With RPBE on rescaled r2SCAN geometries, we obtain for H trapped at a vacancy of Mo in orthorhombic molybdenum mononitride in Pnma (hydrogen absorbed from gaseous H2 at a site bordered by 1 N, counting the cost of creating the vacancy by moving one Mo to its elemental phase) (remark: not checked against measurements; the defect's cell may have distorted, which slightly raises its energy) a heat of solution without zero-point correction of 1.30 eV and a solution energy E_sol with r²SCAN ZPE of 1.47 eV.